DFT results

G0W0 with spin-orbit coupling gives SrO3 (Aea2) a theoretical band gap of 5.84 eV.

r2SCAN+D4 gives Ga4O11As2 (#1) a formation energy of -1.74 eV per atom.

r2SCAN+rVV10 predicts that a (20-1)-oriented surface of ordered Bi2Se2.5S0.5 (#11) has a surface energy of 0.37 J/m².

hybrid DFT (HSE06) predicts that OsFePb2O6 (#146) (remark: the magnetic order is undecided) has a largest atomic moment of 3.96 μB, a magnetisation of 0.19 T and a lead of parallel spins over the best other order of -93 meV per magnetic atom.

phonons at Γ and the response to a field (r2SCAN+rVV10) predicts that Sr3LaBi3 (P213) (temperature: 600, bands: hse06, carriers: electrons, doping: 19) has a static permittivity, as AMSET was given it of 23.6 and a polar phonon's effective energy of 15 meV.

DFT (r2SCAN) predicts that ReRb3O5 (#4) has a density of 4.78 g/cm³, an energy above competing phases of 26 meV/atom and a cohesive energy of 4.61 eV/atom.

DFT (r2SCAN) gives BeNa2K2P2 (#166) a formation energy of -0.48 eV per atom.

DFT (r2SCAN) predicts that a (111)-oriented surface of Re2VTa2 (#123) has a surface energy of 3.43 J/m².

DFT (r2SCAN) predicts that Al3ZrHf4C7 (#156) has a shear modulus of 172 GPa and a Young's modulus of 408 GPa.

r2SCAN+rVV10 gives Cs2Te3 (#36) a shear modulus of 8 GPa and a Young's modulus of 20 GPa.

AMSET without the carriers' screening of phonons (r2SCAN's bands fitted to HSE06's, with spin-orbit coupling) gives PdCs2I2Cl4 (#139) a share of polar phonons in the pure crystal's scattering of holes at 300 K of 97 %, a ratio of the best axis's peak power factor with holes at 300 K by AMSET to the worst axis's at that doping of 15.0, a peak power factor with holes at 300 K by AMSET along the best axis of 7.7 μW/(cm K²), a conductivity with 10¹⁹ holes per cm³ at 300 K by AMSET of 6 S/cm and a mobility with 10¹⁹ holes per cm³ at 300 K by AMSET of 4 cm²/(V s).

an optimally tuned hybrid with spin-orbit coupling gives In3AsSe3 (#8) a theoretical band gap of 1.25 eV.